DFT results

At the DFT-r2SCAN level, cubic Ti4Ag3LaO12 (space group Im-3) shows an intraband plasma frequency of 1.48 eV, a Fermi-surface rms average of vF of 1.92 ×10⁵ m/s, a product of resistivity and mean free path of 43.6 ×10⁻¹⁶ Ω m² and a spin polarization of the current of -100 %.
At the DFT-r2SCAN level, tetragonal Ga2WHf2 (space group P4/mbm) shows an intraband plasma frequency of 4.23 eV, a Fermi-surface rms average of vF of 4.97 ×10⁵ m/s, a product of resistivity and mean free path of 14.1 ×10⁻¹⁶ Ω m², a ħω_p,min of 3.84 eV, a maximum plasma frequency of 4.90 eV and a ρλ product along the best axis of 10.6 ×10⁻¹⁶ Ω m².
According to DFT-r2SCAN, orthorhombic Pt2Pd5Mo (space group Pbam) has an intraband plasma frequency of 3.44 eV, a Fermi-surface rms average of vF of 2.73 ×10⁵ m/s, a product of resistivity and mean free path of 13.7 ×10⁻¹⁶ Ω m², a ħω_p,min of 2.82 eV, a maximum plasma frequency of 4.07 eV and a ρλ product along the best axis of 11.2 ×10⁻¹⁶ Ω m².
According to DFT-r2SCAN, tetragonal AgSc2 (space group I4/mmm) has an intraband plasma frequency of 3.71 eV, a Fermi-surface rms average of vF of 3.60 ×10⁵ m/s, a product of resistivity and mean free path of 15.7 ×10⁻¹⁶ Ω m², a ħω_p,min of 2.22 eV, a maximum plasma frequency of 4.27 eV and a ρλ product along the best axis of 12.6 ×10⁻¹⁶ Ω m².
According to DFT-r2SCAN, MgPt2Zn2Ga2 (space group R-3m) has an intraband plasma frequency of 6.83 eV, a Fermi-surface rms average of vF of 11.4 ×10⁵ m/s, a product of resistivity and mean free path of 12.7 ×10⁻¹⁶ Ω m², a ħω_p,min of 3.50 eV, a maximum plasma frequency of 7.98 eV and a ρλ product along the best axis of 9.48 ×10⁻¹⁶ Ω m².
According to DFT-r2SCAN, hexagonal Hf3AuN2 (space group P63/mmc) has an intraband plasma frequency of 4.13 eV, a Fermi-surface rms average of vF of 4.13 ×10⁵ m/s, a product of resistivity and mean free path of 13.1 ×10⁻¹⁶ Ω m², a ħω_p,min of 3.83 eV, a maximum plasma frequency of 4.28 eV and a ρλ product along the best axis of 12.3 ×10⁻¹⁶ Ω m².
According to DFT-r2SCAN, tetragonal AuPt9Mg2 (space group P4/mmm) has an intraband plasma frequency of 4.91 eV, a Fermi-surface rms average of vF of 4.07 ×10⁵ m/s, a product of resistivity and mean free path of 9.26 ×10⁻¹⁶ Ω m², a ħω_p,min of 4.14 eV, a maximum plasma frequency of 5.25 eV and a ρλ product along the best axis of 8.20 ×10⁻¹⁶ Ω m².
At the DFT-r2SCAN level, hexagonal Al3Rh2MnTi3 (space group P-62m) shows an intraband plasma frequency of 2.63 eV, a Fermi-surface rms average of vF of 2.88 ×10⁵ m/s, a product of resistivity and mean free path of 22.7 ×10⁻¹⁶ Ω m², a ħω_p,min of 2.39 eV, a maximum plasma frequency of 3.05 eV and a ρλ product along the best axis of 17.1 ×10⁻¹⁶ Ω m².
At the DFT-r2SCAN level, LaScAu2Ga2 (space group P-3m1) shows an intraband plasma frequency of 3.81 eV, a Fermi-surface rms average of vF of 5.98 ×10⁵ m/s, a product of resistivity and mean free path of 21.6 ×10⁻¹⁶ Ω m², a ħω_p,min of 3.23 eV, a maximum plasma frequency of 4.07 eV and a ρλ product along the best axis of 20.3 ×10⁻¹⁶ Ω m².
According to DFT-r2SCAN, monoclinic Zn3V2Nb4C3 (space group C2/c) has an intraband plasma frequency of 2.04 eV, a Fermi-surface rms average of vF of 2.43 ×10⁵ m/s, a product of resistivity and mean free path of 30.4 ×10⁻¹⁶ Ω m², a ħω_p,min of 1.86 eV, a maximum plasma frequency of 2.30 eV and a ρλ product along the best axis of 26.4 ×10⁻¹⁶ Ω m².
According to DFT-r2SCAN, Ga5Sn4 (space group I4/mmm) has an intraband plasma frequency of 10.00 eV, a Fermi-surface rms average of vF of 14.4 ×10⁵ m/s, a product of resistivity and mean free path of 7.39 ×10⁻¹⁶ Ω m², a ħω_p,min of 9.97 eV, a maximum plasma frequency of 10.06 eV and a ρλ product along the best axis of 7.28 ×10⁻¹⁶ Ω m².
According to DFT-r2SCAN, monoclinic Pt3Pd7 (space group C2/m) has an intraband plasma frequency of 5.82 eV, a Fermi-surface rms average of vF of 3.66 ×10⁵ m/s, a product of resistivity and mean free path of 6.64 ×10⁻¹⁶ Ω m², a ħω_p,min of 5.67 eV, a maximum plasma frequency of 5.95 eV and a ρλ product along the best axis of 6.40 ×10⁻¹⁶ Ω m².